r2SCAN+rVV10 with HSE06 band edges run on P41212 SiO2(100) on P4mm BaTiO3(110) finished: valence band lineup (SiO₂ measured from BaTiO₃) = -1.44 eV, conduction band lineup (SiO₂ measured from BaTiO₃) = 2.83 eV